r²SCAN gives Rh replacing Ru (Rh(Ru)) in TaRuNi₄ (space group F4̄3m, No. 216) (substituted fraction x = 1/4) a unit-cell parameter a of 6.599 Å, an average distance from the dopant site to its 16 nearest neighbors of 2.769 Å and a change in average atomic volume of 0.000 %.
GGA-PBEsol predicts that the (0 0 1) face of Ti₃Cu₂O (space group P4₁32, No. 213) (6.6 Å thick) has an electron work function of 3.91 eV.
DFT-LDA gives the (0 0 1) face of In₅Sn₂Bi₄ (space group P2/m, No. 10) (11.0 Å thick) (remark: doubtful) a near-Fermi-level density of states (DOS, window half-width ≈ 0.2 eV) of 0.476 states/eV per atom.
r²SCAN predicts that Ca₄CuAg₃Te₄F₄ (space group I4̄2m, No. 121) has an average volume per atom of 20.4 Å³/atom.